Simulation summary

Formula & Method & Remark & Thermodynamic threshold (T = 0 K) [eV] \\
\hline
electron-induced dipolar dissociation of gaseous GeF(NH₂)₃ into F⁻ and Ge(NH₂)₃⁺ & CCSD(T)//ωB97X-D3(BJ) & not checked against measurements & 8.39 \\
the gas-phase ion-pair formation e⁻ + Se(iPr)Cl → SeCl⁻ + iPr⁺ + e⁻ & PBE0-D3(BJ)//ωB97X-D3(BJ) & not checked against measurements & 7.51 \\
the gas-phase ion-pair formation e⁻ + GeOCl2 → GeOCl⁺ + Cl⁻ + e⁻ & CCSD(T)//ωB97X-D3(BJ) & not checked against measurements & 9.21 \\
CHI⁻ formation by electron attachment to gas-phase CHClI with loss of a neutral chlorine atom & r2SCAN-D4//ωB97X-D3(BJ) & not checked against measurements & 2.05 \\
the gas-phase dissociative ionization e⁻ + SiCl3(NiPr2) → SiCl3 + NiPr2⁺ (rearranged) + 2 e⁻ & PBE0-D3(BJ)//ωB97X-D3(BJ) & not checked against measurements & 9.06 \\
gas-phase dissociative electron attachment e⁻ + Mo(EtCp)2 → Mo(EtCp) + EtCp⁻ & B2GP-PLYP-D3(BJ)//ωB97X-D3(BJ) & not checked against measurements & 4.09 \\
gas-phase reaction e + NiS → Ni⁺ + S + 2e & CCSD(T)//ωB97X-D3(BJ) & not checked against measurements; a large triples correction & 11.06 \\
gas-phase ion-pair formation e⁻ + VCl3(SMe) → VCl2(SMe)⁺ (rearranged) + Cl⁻ + e⁻ & B2GP-PLYP-D3(BJ)//ωB97X-D3(BJ) & not checked against measurements & 8.33 \\
gas-phase ion-pair formation e⁻ + NbCl4(SMe) → NbCl4⁺ + SMe⁻ + e⁻ & B2GP-PLYP-D3(BJ)//ωB97X-D3(BJ) & not checked against measurements & 8.19 \\
gas-phase dissociative electron attachment e⁻ + MoCl(PMe3) → Mo(PMe3) + Cl⁻ & B2GP-PLYP-D3(BJ)//ωB97X-D3(BJ) & not checked against measurements; a ground state's spin is unsure & 1.58 \\
the gas-phase dissociative ionization e⁻ + BH2(AsH3) → BH(AsH3) + H⁺ + 2 e⁻ & B2GP-PLYP-D3(BJ)//ωB97X-D3(BJ) & not checked against measurements; a ground state's spin is unsure; a species has a lower, rearranged form; the neutral has a lower form & 17.81 \\
electron ionization of gaseous RuH(PF₃)₄ with neutral loss of RuH(PF₃)₃ to leave PF₃⁺ and 2 free electrons & ωB97M-V//ωB97X-D3(BJ) & not checked against measurements & 13.14 \\
OH⁻ + PO(OH) fragmentation channel in DEA to gaseous PO(OH)₂ & ωB97M-V//ωB97X-D3(BJ) & not checked against measurements & 0.55 \\
gas-phase ion-pair formation e⁻ + SiF2(OiPr) → SiF2⁻ + OiPr⁺ (rearranged) + e⁻ & ωB97M-V//ωB97X-D3(BJ) & not checked against measurements & 8.07 \\
gas-phase dissociative electron attachment e⁻ + Al(vinyl) → Al + C2H3⁻ & ωB97M-V//ωB97X-D3(BJ) & not checked against measurements & 2.79 \\
gas-phase dissociative electron attachment e⁻ + IrCp(CO) → Ir(CO) + Cp⁻ & B2GP-PLYP-D3(BJ)//ωB97X-D3(BJ) & not checked against measurements; a ground state's spin is unsure & 1.41 \\